Simulation summary

formula  space group  functional  calculated E$_{gap}$ [eV]
TiNiPt$_{2}$  P4/mmm, tetragonal  r²SCAN  0.00
KCd$_{3}$Cl$_{7}$·4H$_{2}$O  P2$_{1}$/m, monoclinic  HSE  4.98